Calculated properties

- a Ge dangling bond (backed by three Ge) near the interface of GeO2 on Ge(001), 1.5 Å into the Ge from interface 2, total charge 0, reaction: Ge• + HF → Ge-F + H: HISS (remark: one path at one site in one model; the released atom ends up bonded, not free; not checked against measurements) forward barrier 1.80 eV, reverse barrier 0.62 eV, reaction energy (final less initial state) 1.17 eV
- undercoordinated C atom with three Si neighbours near the interface of 4H-SiC/SiO2 on the polar faces of the 4H-SiC, 0.8 Å into the 4H-SiC from interface 2, the C face, (000-1), of 4H-SiC against SiO2, total charge 0, reaction: C-H + HCl → C-Cl + H2: hybrid DFT (HSE06) (remark: one path at one site in one model; the reactants have a lower arrangement; not checked against measurements) forward barrier 6.02 eV
- regular O atom near the interface of SiO2 on Si0.75Ge0.25(001) strained to Si, 0.5 Å into the amorphous SiO2 from interface 1, total charge +1, reaction: H in a bond of the channel → H on the interface's O: DFT (r2SCAN) (remark: one path at one site in one model; the reactants have a lower arrangement; not checked against measurements) forward barrier 1.45 eV, reaction energy (final less initial state) 0.20 eV